Calculated properties

r2SCAN meta-GGA run on alpha-NiS finished: calculated Eg (direct) = 0.99 eV
r2SCAN meta-GGA run on YNiHfN3 [Cmcm] finished: net magnetization = 0.0 Bohr magnetons per atom
r2SCAN meta-GGA run on MnPtGe [Pnma] finished: shear modulus G = 35 GPa, elastic modulus = 96 GPa
r2SCAN meta-GGA run on Nb2V5MnSiB4 [Imm2] (remark: the magnetic order is undecided) finished: net magnetization = 0.0 Bohr magnetons per atom
an optimally tuned hybrid run on beta-cristobalite SiO2 [I-42d] finished: calculated electronic band gap = 10.3 eV; vs lab value: SiO2 (amorphous, fused silica): band gap = 9.0 eV (298 K)
r2SCAN with spin-orbit coupling run on K2HgSn [P63/mmc] finished: signed inversion gap at the r2SCAN level (positive if normal, negative if inverted) = -4.44 eV
r2SCAN+rVV10 run on In3SbS4 [Pnma] finished: calculated electronic band gap = 1.1 eV
r2SCAN+U run on MnCrOF2 [Ibca] finished: V/N = 13 Å³/atom
r2SCAN meta-GGA run on NdMnN2 [I-42d] finished: V/N = 14 Å³/atom
SCAN run on perovskite CaTcO3 finished: mass per unit volume = 5.36 g/cm³
r2SCANh run on Mg3Be7H20 [Pc] finished: net magnetization = 0.0 Bohr magnetons per atom
r2SCAN meta-GGA run on Sr3Mo2Al3 [Pm] (remark: the magnetic order is undecided) finished: maximum local moment m_max = 0.05 Bohr magnetons, magnetisation μ0M = 0.00 T, absolute spin polarisation at the Fermi level = 3 %